Calculated properties

When CaMg2Sb2O8 [P-3] is calculated with DFT (r2SCAN), the conduction-band effective mass is 0.47 m_e.
When Rb2PdCl2FBr [Amm2, no. 38] is calculated with DFT (r2SCAN), the conduction-band effective mass is 1.20 m_e.
We ran DFT (r2SCAN) on AgInTe2O8 [C2/m, no. 12] and found that its conduction-band effective mass is 0.40 m_e.
We ran MGGAC on B7NP6 [I-4m2] and found that its conduction-band effective mass is 0.35 m_e.
We ran DFT (r2SCAN) on NaZrPO5 [C2/c, no. 15] and found that its conduction-band effective mass is 1.44 m_e.
We ran r2SCAN+rVV10 on Ba4SnSiSe8 [Pm, no. 6] and found that its conduction-band effective mass is 0.46 m_e.
When BaSrPtO3 [C2/m, no. 12] is calculated with r2SCAN+rVV10, the conduction-band effective mass is 0.42 m_e.
When BaSr5S2Se4 [Cm] is calculated with DFT-LDA (remark: doubtful), the conduction-band effective mass is 0.38 m_e.
We ran DFT (PBEsol) on GaB4AsP3Sb [P1, no. 1] (remark: doubtful) and found that its conduction-band effective mass is 0.31 m_e.
We ran DFT (PBEsol) on ZrSi3C4 [P-4m2, no. 115] and found that its conduction-band effective mass is 0.49 m_e.
When Ba2Er2O5 [C2/m, no. 12] is calculated with hybrid DFT (HSE06), the conduction-band effective mass is 0.67 m_e.
When CsRb2InBr2Cl2 [P2/m] is calculated with r2SCAN+rVV10, the conduction-band effective mass is 0.72 m_e.
When rubidium hexafluorotantalate [Fm-3m, no. 225] is calculated with DFT-LDA (remark: doubtful), the conduction-band effective mass is 7.09 m_e.
When Hg2ZnCd3Se6 [P1, no. 1] is calculated with DFT (r2SCAN), the conduction-band effective mass is 0.05 m_e.
We ran DFT (r2SCAN) on CsYCdBr6 [P312, no. 149] and found that its conduction-band effective mass is 0.72 m_e.
We ran r2SCAN+rVV10 on Mg2HgZn3Se6 [P3m1, no. 156] and found that its conduction-band effective mass is 0.12 m_e.
We ran DFT (PBEsol) on ordered SrI0.5Br1.5 [P-4m2, no. 115] and found that its conduction-band effective mass is 0.29 m_e.
We ran DFT (PBEsol) on Cs2Ge2TeSeS4 [P1, no. 1] (remark: doubtful) and found that its conduction-band effective mass is 0.67 m_e.
We ran hybrid DFT (HSE06) on BaCdSnO4 [Pmc2_1, no. 26] and found that its conduction-band effective mass is 0.32 m_e.
We ran DFT (PBEsol) on Sc2TlO4F [C2/m, no. 12] and found that its conduction-band effective mass is 0.34 m_e.
When BeCdZn2S4 [R3m, no. 160] is calculated with DFT (r2SCAN), the conduction-band effective mass is 0.23 m_e.
When FrAg4Br5 [Immm, no. 71] is calculated with hybrid DFT (HSE06), the conduction-band effective mass is 0.27 m_e.
When zinc hexafluorotitanate [Fm-3m, no. 225] is calculated with DFT-LDA (remark: doubtful), the conduction-band effective mass is 6.16 m_e.
We ran HISS on ordered CdS0.2Se0.8 [R3m, no. 160] and found that its conduction-band effective mass is 0.14 m_e.